{"compound": "MoO2Se", "space_group": "No. 123", "method": "PET-OMat-S (machine-learned potential)", "remark": "without LO-TO splitting", "highest zone-center phonon frequency [cm-1]": 541}
{"compound": "Ag6MgCl8", "space_group": "No. 225", "system": "under biaxial strain of -1.6% in the (110) plane", "method": "DFT (PBEsol)", "volume [Å³/atom]": 21}
{"compound": "Ni2ZnO4", "space_group": "No. 88", "method": "LDA+U", "net magnetic moment [μB/atom]": 0.3}
{"compound": "ordered Mg0.5Zn0.5S0.75Se0.25", "space_group": "No. 1", "system": "Cm ordering, 58% unlike pairs", "method": "DFT (PBE)", "remark": "doubtful: it relaxed to a cell whose proportions differ from the given one's by over 8%", "volume [Å³/atom]": 22}
{"compound": "MgCdGe2O6", "space_group": "R3", "method": "DFT (PBE)", "hole mass (harmonic mean over directions) [m_e]": 2.306}
{"compound": "NaBiZr2O6", "space_group": "Fm-3m", "method": "DFT (PBE)", "density [g/cm³]": 5.957, "mean distance to the nearest neighbour [Å]": 2.243, "lattice constant a [Å]": 8.287, "mean distance from the Bi site to its 12 nearest neighbours [Å]": 2.930}
{"compound": "AlAuI4", "space_group": "No. 166", "method": "DFT (LDA)", "density of states within about 0.2 eV of the Fermi level [states/eV per atom]": 0.804}
{"compound": "RuCa2O4", "space_group": "No. 64", "system": "under biaxial strain of -1% in the (001) plane", "method": "DFT (r2SCAN)", "longest distance from O to its first shell of neighbours [Å]": 2.251, "strain normal to the (001) plane [%]": 1.200}